Q: What does a mean-field microkinetic model on rev-vdW-DF2 (worse than guessing on published processes) give for thermal ALD of Mo3Si on Si-terminated Mo3Si(110) from MoH2Cp2, then SiH2I2 (doses: 10 Pa for 2 s then 100 Pa for 10 s, with 5 s purges) (remark: this model missed its lab check; growth from the precursor alone may be false; the model has no sink for the precursor's carbon, so any that stays limits growth; some by-products' volatility is assumed; no growth of Mo3Si, with solid C favoured; that may be false, as this functional puts deposition too far uphill)?
A: The net Mo growth per cycle (200 °C) is 0.00 atoms/nm², the net Si growth per cycle (200 °C) is 0.00 atoms/nm², the net Mo growth per cycle (300 °C) is 0.00 atoms/nm², the net Si growth per cycle (300 °C) is 0.00 atoms/nm², the net Mo growth per cycle (400 °C) is 0.00 atoms/nm² and the net Si growth per cycle (400 °C) is 0.00 atoms/nm².

Q: What does r²SCAN give for Cu [#225] ([11$\bar{2}$] shear on (111) at fixed hydrostatic p = 4 GPa, other σ$_{ij}$ relaxed, σ and ε taken with respect to the unsheared state at p)?
A: The shortest Cu-Cu distance (among the unstrained crystal's neighbours, at the highest stress) is 2.46 Å and the longest Cu-Cu distance (among the unstrained crystal's neighbours, at the highest stress) is 2.66 Å.

Q: What does r²SCAN give for a Ga atom (bonded to 4 O; 3.77 Å from the defect) at interstitial H (charge +1; as a hydroxyl; nearest metals In at 2.5 Å, Zn at 2.6 Å, Zn at 2.8 Å, Ga at 2.9 Å and Zn at 3.2 Å) in a-InGaZnO$_4$ at a low density of 5.53 g/cm³ (remark: such values missed their lab check; a learned potential made the glass)?
A: The quadrupole coupling C_Q of ⁷¹Ga is 22.4 MHz and the field-gradient asymmetry η is 0.26.

Q: What does rev-vdW-DF2 give for ScCp2Cl* + AlCl2* → ScCp2* + AlCl3* on the Al/Sc-terminated Al3Sc(111) surface (remark: this method puts whole depositions too far uphill)?
A: The reaction energy (each species adsorbed separately) is 0.22 eV.

Q: What does r²SCAN give for LaZnSn [#194] (after r2SCAN structural relaxation)?
A: The ballistic conductance per area (across the (0001) plane) is 0.0617 ×10¹⁵ S/m², the ballistic conductance per area (across the (10-10) plane) is 0.0919 ×10¹⁵ S/m², the ballistic conductance per area (across the (11-20) plane) is 0.0928 ×10¹⁵ S/m² and the ballistic conductance per area (across the (10-11) plane) is 0.0924 ×10¹⁵ S/m².

Q: What does r²SCAN give for Sn_In near the a-HfO$_2$/a-In$_2$O$_3$ interface (3.0 Å from interface 1 on the amorphous In$_2$O$_3$ side) (remark: one site in one model; shallow levels aren't counted; includes a wider rearrangement of the stack)?
A: The stable charge with the Fermi level at the VBM of amorphous In2O3 is 3 e and the stable charge with the Fermi level at the CBM of amorphous In2O3 is 1 e.

Q: What does r²SCAN+rVV10 give for initially bare Si(100), with buckled dimers (p(2×2)), after adsorbing 1.7 H per nm² (1.18 nm² cell)?
A: The mean Bader charge (added H bonded to 1 Si) is -0.66 e and the mean H-Si bond length (added H bonded to 1 Si) is 1.492 Å.

Task: estimate the HSE06 ΔSCF on r²SCAN+rVV10 geometries result for a surface O atom (bonded to H and Zr, and to Hf of the adsorbate; 0.9 Å above the adsorbate-free surface's top heavy atom) beside intact adsorbed HfCl4 on hydroxylated monoclinic ZrO$_2$($\bar{1}$11) surface (4.5 bridging OH/nm²) (coverage = 0.75/nm2) (remark: its lab check passed, but had no case like this; a bond of the surface opens).
Answer: core-level O 1s binding energy (from the vacuum level of the adsorbate-free surface, calibrated to one measured line) 536.57 eV and core-level O 1s binding-energy shift (relative to the substrate's own line) 1.94 eV

Q: What does PBE0-D3(BJ)//ωB97X-D3(BJ) give for the gas-phase electron-impact dissociative ionization InF$_2$(NH$_2$) + e⁻ → NH$_2$⁺ + InF$_2$ + 2e⁻ (remark: not checked against measurements)?
A: The thermochemical threshold energy at 0 K is 13.85 eV.

Q: What does rev-vdW-DF2 give for CH$_3$O on Rh(211) (A = 1.07 nm²)?
A: The work function (0.9 per nm²) is 4.91 eV, the mean Bader charge per adsorbate (0.9 per nm²) is -0.40 e, the work function (3.7 per nm²) is 4.35 eV, the mean Bader charge per adsorbate (3.7 per nm²) is -0.41 e, the work function (5.6 per nm²) is 3.94 eV and the mean Bader charge per adsorbate (5.6 per nm²) is -0.42 e.

Task: estimate the r²SCAN+rVV10 result for atomic fluorine on bare m-WO$_3$(001) (adsorbate loading of 0.92 per nm²) (remark: a self-trapped state could be lower; the gap nearly closes, so it's sensitive to the cell and method).
Answer: net Bader charge on the adsorbate -0.66 e, vacuum level shift on adsorption 0.24 eV and magnitude of the adsorbate's Hirshfeld spin moment 0.00 μB

Task: estimate the r²SCAN-D4//rev-vdW-DF2 result for solid Zn(C8H16NS2)2 (C8H16NS2 has SMILES CCCN(C(=S)[S-])C(C)CC) (molecular crystal, space group P21/c, 4 formula units per primitive cell, an ordered model of a disordered crystal) (remark: the same calculation in rev-vdW-DF2 missed its lab check on differences between like compounds; melting and decomposition are ignored; this method overstates metal-organics' vapor pressures, on average over tenfold).
Answer: log10 of the vapor pressure in Pa (25 °C) -6.2, log10 of the vapor pressure in Pa (175 °C) 2.7, log10 of the vapor pressure in Pa (225 °C) 4.5, log10 of the vapor pressure in Pa (275 °C) 5.9 and sublimation temperature at a vapor pressure of 1 Torr 434 K

Q: What does scalar-relativistic r²SCAN give for an isolated Al⁰–Sb⁰ atom pair (most stable electronic state found)?
A: The highest occupied orbital energy (2 Å apart) is -5.38 eV, the highest occupied orbital energy (2.2 Å apart) is -5.15 eV and the highest occupied orbital energy (2.4 Å apart) is -4.87 eV.

Task: estimate the RPBE on rescaled PBEsol geometries result for the [0001] step on the (10$\bar{1}$0) surface of Ru [#194] (not reconstructed, height of one monolayer) (remark: the same calculation in r2SCAN+rVV10 missed its lab check).
Answer: ratio of step energies (this one's per length to that of the step along [-12-10]) 2.73 and step formation energy per length (extrapolated to an isolated step from terraces 4.0 to 14.8 Å wide) 211.0 meV/Å

Task: estimate the HSE06-D3(BJ)//r²SCAN+rVV10 result for the reaction Zn* + 2 F* + 2 H(Me2amd)(g) → Zn vacancy + Zn(Me2amd)2(g) + 2 HF(g) (Me2amd = N,N'-dimethylacetamidinate) at a top Zn atom (originally bonded to 5 F) on ZnF2(110) (1.65 nm² cell) (remark: r2SCAN+rVV10 missed its lab check on which materials etch).
Answer: overall reaction energy per atom removed 3.45 eV

Q: What does RPBE give for P_Al at the Σ5 (310)[001] STGB of CsCl-type NiAl (areal solute density 1/0.78 nm⁻²) (remark: not checked against measurements)?
A: The segregation energy from a substitutional site in bulk NiAl (negative if bound) (most stable site) is -0.77 eV.

Task: estimate the r²SCAN result for an O atom (bonded to 1 In, 1 Ga and 1 Zn; 2.92 Å from the defect) at an O vacancy holding two H (charge +2; as one H on metal and a hydroxyl; the missing O was bonded to 2 In, 1 Ga and 1 Zn; nearest metals Ga at 1.7 Å, In at 2.2 Å, Zn at 2.6 Å, In at 2.7 Å and Ga at 3.7 Å) in amorphous In-Ga-Zn oxide (In:Ga:Zn = 1:3:2) (remark: such values missed their lab check; a learned potential made the glass).
Answer: quadrupole coupling C_Q of ¹⁷O 4.85 MHz and field-gradient asymmetry η 0.66

Q: What does ωB97M(2)//PBE0-D3(BJ) give for the gas-phase reaction InMe2(NHiPr) → InHMe2 + HN=CMe2 (remark: not checked against measurements)?
A: The reaction enthalpy at 298 K is 101.4 kJ/mol.

Q: What does r²SCAN+rVV10 give for polar orthorhombic (Pca21) Hf0.5Zr0.5O2 with Co on 6.25% of the cation sites and compensating vacancies on 3.12% of the O sites (stress-free, one quasi-random Hf15Zr15Co2O62 cell, single domain, axis 1 the long one and 3 along the polarization as counted from fluorite)?
A: The clamped-ion piezoelectric constant e33 is 0.55 C/m², the internal-strain part of the piezoelectric constant e33 is -1.45 C/m² and the clamped-ion elastic constant C33 is 436 GPa.

Task: estimate the GGA-PBEsol result for B1-phase Al$_{0.67}$Sc$_{0.33}$N with Mg occupying 2.08% and Hf occupying 2.08% of cation sites (no applied stress, one SQS realization with cell contents Al$_{30}$Sc$_{16}$HfMgN$_{48}$) (remark: the same calculation in HSE06 missed its lab check).
Answer: calculated band gap (counting any defect levels) 1.18 eV

Task: estimate the HSE06 on r²SCAN geometries result for an In atom (with a share of the trapped electrons; neighbours O at 2.17, 2.18, 2.20, 2.29 and 2.34 Å; nearest metal In at 2.83 Å; 4.95 Å from the defect) at interstitial H (charge -1; as a hydroxyl; nearest metals Ga at 2.4 Å, Zn at 2.4 Å, Ga at 2.6 Å, In at 2.8 Å and Zn at 2.9 Å) in amorphous 2:2:1 indium-gallium-zinc oxide (remark: such values missed their lab check, which had only other elements; a learned potential made the glass; it may ionize in a larger cell; metals trap two of the electrons, and in HSE06 such forms are almost never as stable as charge +1).
Answer: quadrupole coupling C_Q of ¹¹⁵In 195 MHz and field-gradient asymmetry η 0.15

Task: estimate the ωB97M-V//ωB97X-D3(BJ) result for the dissociation of gaseous BH$_2$(SiH$_3$) into BH$_2$ and SiH$_3$ (remark: not checked against measurements).
Answer: bond dissociation energy at 0 K 3.72 eV

Task: estimate the ωB97M-V//ωB97X-D3(BJ) result for dissociative electron attachment to gas-phase HfH$_2$F yielding F⁻ and HfH$_2$ (remark: not checked against measurements; a structure keeps a stray imaginary mode; spin-contaminated).
Answer: thermochemical threshold energy at 0 K 3.69 eV

Q: What does harmonic transition-state theory on rev-vdW-DF2 give for the reaction Al(N(CH3)2)2(Cp)* → Al(N(CH3)2)2* + (Cp)* on Al-terminated γ-TiAl(110) (remark: this method missed its lab check on barriers)?
A: The log10 of the forward rate constant in s⁻¹ (200 °C) is 10.0, the log10 of the forward rate constant in s⁻¹ (300 °C) is 10.5, the log10 of the forward rate constant in s⁻¹ (400 °C) is 10.9, the log10 of the backward rate constant in s⁻¹ (300 °C, per site at unit coverages) is 6.5 and the log10 of the reaction probability per collision from the gas (300 °C) is 0.0.

Task: estimate the LAK on r²SCAN geometries result for an O atom (bonded to 3 In and 1 Zn; 3.53 Å from the defect) at an O vacancy (charge 0; the missing O was bonded to 3 In; nearest metals In at 1.8 Å, In at 1.8 Å, In at 2.1 Å, Ga at 3.6 Å and Zn at 3.7 Å) in amorphous 3:1:2 indium-gallium-zinc oxide (remark: such values missed their lab check; a learned potential made the glass).
Answer: quadrupole coupling C_Q of ¹⁷O -1.54 MHz

Task: estimate the rev-vdW-DF2 with HSE06 band edges result for N$_{\mathrm{i}}$ in GaP (Δμ$_i$ = 0 for all elements, relative to the elemental phases) (remark: a lower state may be missing; not checked against measurements).
Answer: formation energy with Fermi level in mid gap 2.48 eV and most stable charge with Fermi level in mid gap 0.00 e

Q: What does HSE give for wurtzite-phase Al$_{0.75}$Sc$_{0.25}$N in which phosphorus occupies 4.17% of the anion positions (no applied stress, one SQS realization with cell contents Al$_{36}$Sc$_{12}$P$_2$N$_{46}$)?
A: The static permittivity perpendicular to c (at fixed strain) is 9.42 and the static permittivity along c (at fixed strain) is 12.31.

Task: estimate the r²SCAN result for an O atom (bonded to 1 In, 1 Ga and 2 Zn; to 1 In, 1 Ga and 1 Zn without the defect; 2.85 Å from the defect) at an O vacancy (charge +2; the missing O was bonded to 2 Ga and 1 Zn; nearest metals Zn at 1.6 Å, Ga at 2.4 Å, Ga at 2.7 Å, Zn at 3.5 Å and Ga at 3.5 Å) in amorphous 2:3:1 indium-gallium-zinc oxide (remark: not checked against measurements; a learned potential made the glass; without the cell's charged background, about 0.2 eV higher per unit of positive charge; with the core hole its sign may differ).
Answer: initial-state O 1s binding-energy shift (relative to its element's mean in the defect-free film) 0.01 eV and initial-state O 1s binding-energy shift (relative to the same atom without the defect) 0.41 eV

Task: estimate the HSE06-D3//r²SCAN+rVV10 result for NO adsorbed on β-Si3N4(0001) with 6.0 F and 6.0 NH per nm² (coverage 0.67 per nm², intact) (remark: not checked against measurements).
Answer: adsorption energy (negative if bound) -0.18 eV

Q: What does RPBE ΔSCF on r²SCAN+rVV10 geometries give for an N atom (bonded to 3 C and In) of gaseous (3-dimethylaminopropyl)dimethylindium (InMe2(dmp)) (single molecule in vacuum) (remark: its lab check passed, but lacked some of these elements)?
A: The core-level N 1s binding energy (from the vacuum level, calibrated to one measured line) is 405.43 eV and the core-level N 1s binding-energy shift (relative to N bonded to 3 H in gaseous NH3) is -0.09 eV.

Task: estimate the r²SCAN-D4//ωB97X-D3(BJ) result for the prereaction adduct in the vapor-phase silylation CuCl + SiH$_4$ → Cu(SiH$_3$) + HCl (total electron spin 0) (remark: not checked against measurements).
Answer: enthalpy at 298 K relative to the separated reactants -119.2 kJ/mol

Task: estimate the GGA-PBEsol result for NbN [#225] ((110)[1$\bar{1}$0] shear loading, all other σ$_{ij}$ = 0) (remark: the same calculation in r2SCAN missed its lab check; in r2SCAN the structure is unstable, or nearly so, even before it's strained; earlier instabilities weren't tested).
Answer: ideal shear strength (first peak of the true stress) 27.5 GPa